formula  symmetry  system  method  elastic strain energy [meV/atom]  mean in-plane stress σ_∥ (positive = tensile) [GPa]
YSc2In2N5  R-3m  +0.5% biaxial strain in the (11-20) plane  MACE-MPA-0 (machine-learned potential)  0.621  1.547